DFT results

Calculations on a nearest-neighbor Lu_Hf–Lu_Hf pair in baddeleyite-type HfO2 (net spin 0 μB at charge 0 and 1 μB at charge -1, in a metastable form at charge -1) with DD-r2SCAN (remark: one charge is never the lowest (negative U); such values missed their lab check) yield an Eem^vert (e⁻ capture, initial q = 0) of 0.32 eV.
With DD-r2SCAN, we obtain for the point defect Fe_Ti in anatase TiO2 (net spin 5 μB at charge -1 and 4 μB at charge -2) (remark: the host also self-traps holes; such values missed their lab check) a vertical luminescence energy for valence-band hole capture, initial defect charge -2 of 3.27 eV.
With HISS, we obtain for a nearest-neighbor Ni_i–As_Si pair in Si (net spin 0 μB at charge +1 and 1 μB at charge 0) (remark: the pair isn't bound at some charges; depends on the cell's size; such values missed their lab check) a vertical luminescence energy for valence-band hole capture, initial defect charge 0 of 1.39 eV and a vertical photoionization energy for hole emission from charge state +1 of 1.41 eV.
Calculations on a nearest-neighbor V_O–La_Zr pair in ordered Hf0.5Zr0.5O2 (Pc, #7) (on the O site with 1 Hf + 2 Zr neighbours at a mean 2.11 Å, net spin 1 μB at charge 0 and 0 μB at charge -1) with HISS (remark: the host also self-traps holes; such values missed their lab check) yield a vertical luminescence energy for valence-band hole capture, initial defect charge -1 of 4.31 eV and a vertical photoionization energy for hole emission from charge state 0 of 6.10 eV.
Calculations on the point defect Nb_Al in sapphire (Al2O3) (net spin 1 μB at charge +1 and 2 μB at charge 0) with DD-r2SCAN (remark: such values missed their lab check) yield an Eem^vert (e⁻ capture, initial q = +1) of 3.27 eV, a vertical defect-to-conduction-band transition energy, initial charge 0 of 5.77 eV, a vertical luminescence energy for valence-band hole capture, initial defect charge 0 of 4.38 eV and a vertical photoionization energy for hole emission from charge state +1 of 6.88 eV.
With HISS, we obtain for C on Si's site next to Hf on Si's site in β-Si3N4 (P63/m) (net spin 0 μB at charge 0 and 1 μB at charge -1) (remark: such values missed their lab check) an Eem^vert (e⁻ capture, initial q = 0) of 1.84 eV, a vertical defect-to-conduction-band transition energy, initial charge -1 of 3.78 eV, a vertical luminescence energy for valence-band hole capture, initial defect charge -1 of 2.85 eV and a vertical photoionization energy for hole emission from charge state 0 of 4.79 eV.
With HSE, we obtain for Hg on Sn's site in rutile SnO2 (P42/mnm) (net spin 1 μB at charge +1 and 2 μB at charge 0) (remark: such energies were too low in their lab check) an Eem^vert (e⁻ capture, initial q = +1) of 1.34 eV and a vertical photoionization energy for hole emission from charge state +1 of 1.52 eV.
Calculations on the point defect Re_Al in AlN (net spin 4 μB at charge 0 and 5 μB at charge -1, in a metastable form at charge 0) with r²SCAN (remark: such energies were too low in their lab check) yield an Eem^vert (e⁻ capture, initial q = 0) of 0.52 eV, a vertical defect-to-conduction-band transition energy, initial charge -1 of 2.33 eV, a vertical luminescence energy for valence-band hole capture, initial defect charge -1 of 2.57 eV and a vertical photoionization energy for hole emission from charge state 0 of 4.38 eV.
Calculations on the point defect Tc_Si in low quartz (SiO2) (net spin 3 μB at charge 0 and 4 μB at charge -1) with r²SCAN (remark: such energies were too low in their lab check) yield an Eem^vert (e⁻ capture, initial q = 0) of 0.88 eV, a vertical defect-to-conduction-band transition energy, initial charge -1 of 3.84 eV, a vertical luminescence energy for valence-band hole capture, initial defect charge -1 of 2.77 eV and a vertical photoionization energy for hole emission from charge state 0 of 5.72 eV.
Calculations on the point defect V_Ca in cubic CaF2 (net spin 1 μB at charge -1 and 0 μB at charge -2) with DD-r2SCAN (remark: such values missed their lab check) yield an Eem^vert (e⁻ capture, initial q = -1) of 4.71 eV, a vertical defect-to-conduction-band transition energy, initial charge -2 of 11.44 eV, a vertical luminescence energy for valence-band hole capture, initial defect charge -2 of 1.32 eV and a vertical photoionization energy for hole emission from charge state -1 of 8.05 eV.
Calculations on a nearest-neighbor O_i–Si_C pair in 4H-SiC (on the hexagonal site of C, net spin 0 μB at charge +2 and 1 μB at charge +1, in a metastable form at charge +1) with r²SCAN (remark: one charge is never the lowest (negative U); such energies were too low in their lab check) yield an Eem^vert (e⁻ capture, initial q = +2) of 0.53 eV, a vertical defect-to-conduction-band transition energy, initial charge +1 of 2.56 eV and a vertical photoionization energy for hole emission from charge state +2 of 2.08 eV.
Calculations on the point defect Cd_Ge in rutile GeO2 (net spin 1 μB at charge -1 and 0 μB at charge -2) with HISS (remark: such values missed their lab check) yield an Eem^vert (e⁻ capture, initial q = -1) of 2.42 eV, a vertical defect-to-conduction-band transition energy, initial charge -2 of 4.10 eV, a vertical luminescence energy for valence-band hole capture, initial defect charge -2 of 0.94 eV and a vertical photoionization energy for hole emission from charge state -1 of 2.61 eV.
Calculations on a nearest-neighbor V_C–O_C pair in cubic diamond (C) (net spin 2 μB at charge 0 and 3 μB at charge -1) with HSE (remark: the spin is unsure; such energies were too low in their lab check) yield an Eem^vert (e⁻ capture, initial q = 0) of 0.94 eV, a vertical defect-to-conduction-band transition energy, initial charge -1 of 3.32 eV, a vertical luminescence energy for valence-band hole capture, initial defect charge -1 of 1.98 eV and a vertical photoionization energy for hole emission from charge state 0 of 4.36 eV.
Calculations on the point defect Mo_Ga in monoclinic Ga2O3 (on the Ga site with 6 O neighbours at a mean 2.00 Å, net spin 2 μB at charge +1 and 3 μB at charge 0) with HISS (remark: the host also self-traps holes; such values missed their lab check) yield a vertical luminescence energy for valence-band hole capture, initial defect charge 0 of 2.51 eV and a vertical photoionization energy for hole emission from charge state +1 of 4.67 eV.
Calculations on the point defect C_i in monoclinic ZrO2 (P21/c, #14) (net spin 1 μB at charge -1 and 0 μB at charge -2, in a metastable form at charge -1) with DD-r2SCAN (remark: one charge is never the lowest (negative U); the host also self-traps holes; such values missed their lab check) yield a vertical luminescence energy for valence-band hole capture, initial defect charge -2 of 2.54 eV and a vertical photoionization energy for hole emission from charge state -1 of 4.78 eV.
With HSE, we obtain for a nearest-neighbor Cd_Ga–Ca_Ga pair in GaN (net spin 1 μB at charge -1 and 0 μB at charge -2, in a metastable form at charge -2) (remark: the pair isn't bound at some charges; such energies were too low in their lab check) an Eem^vert (e⁻ capture, initial q = -1) of 1.31 eV, a vertical defect-to-conduction-band transition energy, initial charge -2 of 2.37 eV, a vertical luminescence energy for valence-band hole capture, initial defect charge -2 of 0.84 eV and a vertical photoionization energy for hole emission from charge state -1 of 1.90 eV.